First-principles data

crystal & system & theory & Zn-O distance (bond to the leaving group) [Å] \\
\hline
the first intermediate in the aqueous cleavage of the Zn-O bond of Zn(OH)(H2O)2-OSn(OH)3 (a cluster model of an oxide of In, Ga, Zn or Sn, such as IGZO or ITO) by H2O2 (keeping its O-O bond) & 3 further explicit waters, etchant at 1 mol/L, a path on which the metal first binds the new group; at this point: with the bond whole and a new group other than water on the metal & B3LYP-D4/C-PCM & 2.023 \\